According to r²SCAN, AuGa2 (Fm-3m) (+3% uniaxial strain along [001]) has a product of resistivity and electron mean free path in the ab plane of 10.97 10⁻¹⁶ Ω m², an out-of-plane (c-axis) ρλ product of 9.360 10⁻¹⁶ Ω m², a strain energy per atom of 2.352 meV per atom and a uniaxial stress σ (positive in tension) of 1.327 GPa.
At the GGA-PBEsol level, the Ta-Ni compound TaNi2 (I4/mmm) shows a product of resistivity and electron mean free path in the ab plane of 12.13 10⁻¹⁶ Ω m² and an out-of-plane (c-axis) ρλ product of 15.12 10⁻¹⁶ Ω m².
According to r²SCAN, AlB2-type scandium diboride (pressure: 1.5 GPa) has a product of resistivity and electron mean free path in the ab plane of 9.871 10⁻¹⁶ Ω m² and an out-of-plane (c-axis) ρλ product of 11.95 10⁻¹⁶ Ω m².
At the r²SCAN level, alpha-titanium (under biaxial strain of -1.5% in the (0001) plane) shows a product of resistivity and electron mean free path in the ab plane of 13.54 10⁻¹⁶ Ω m², an out-of-plane (c-axis) ρλ product of 10.41 10⁻¹⁶ Ω m², a strain energy per atom of 5.819 meV per atom and an average in-plane stress (tensile positive) of -3.513 GPa.
At the GGA-PBEsol level, Zr2VCN2 (P3m1) shows a product of resistivity and electron mean free path in the ab plane of 11.34 10⁻¹⁶ Ω m², an out-of-plane (c-axis) ρλ product of 15.42 10⁻¹⁶ Ω m², a Poisson's ratio (Voigt–Reuss–Hill average) of 0.240, a longitudinal sound velocity v_l (polycrystalline) of 8.394 km s⁻¹, a speed of sound (shear waves, polycrystal) of 4.912 km s⁻¹ and a Debye temperature from elastic constants of 731.5 K.
According to GGA-PBEsol, rocksalt zirconium nitride (Fm-3m) (-3% (001) biaxial strain, out-of-plane dimension fixed) has a product of resistivity and electron mean free path in the ab plane of 6.163 10⁻¹⁶ Ω m², an out-of-plane (c-axis) ρλ product of 6.541 10⁻¹⁶ Ω m², a strain energy per atom of 51.18 meV per atom and an average in-plane stress (tensile positive) of -25.43 GPa.
At the GGA-PBEsol level, L12 HfIr3 (under biaxial strain of +1.2% in the (001) plane) shows a product of resistivity and electron mean free path in the ab plane of 8.212 10⁻¹⁶ Ω m², an out-of-plane (c-axis) ρλ product of 7.369 10⁻¹⁶ Ω m², a strain energy per atom of 5.775 meV per atom and an average in-plane stress (tensile positive) of 5.019 GPa.
According to GGA-PBEsol, B11 TiAu (P4/nmm) has a product of resistivity and electron mean free path in the ab plane of 11.18 10⁻¹⁶ Ω m² and an out-of-plane (c-axis) ρλ product of 25.97 10⁻¹⁶ Ω m².
At the r²SCAN level, MoVN2 (P-6m2) (on the lattice of NbVN2) shows a product of resistivity and electron mean free path in the ab plane of 8.395 10⁻¹⁶ Ω m² and an out-of-plane (c-axis) ρλ product of 92.30 10⁻¹⁶ Ω m².
According to GGA-PBE, γ-vanadium dihydride (Fm-3m) (under biaxial strain of -1.5% in the (001) plane) has a product of resistivity and electron mean free path in the ab plane of 7.482 10⁻¹⁶ Ω m², an out-of-plane (c-axis) ρλ product of 6.582 10⁻¹⁶ Ω m², a strain energy per atom of 3.051 meV per atom and an average in-plane stress (tensile positive) of -4.974 GPa.
According to GGA-PBEsol, D022 titanium trialuminide (I4/mmm) has a product of resistivity and electron mean free path in the ab plane of 13.97 10⁻¹⁶ Ω m² and an out-of-plane (c-axis) ρλ product of 15.47 10⁻¹⁶ Ω m².
According to GGA-PBEsol, LaCu2 (P6/mmm) (at 10 GPa) has a product of resistivity and electron mean free path in the ab plane of 9.221 10⁻¹⁶ Ω m² and an out-of-plane (c-axis) ρλ product of 12.82 10⁻¹⁶ Ω m².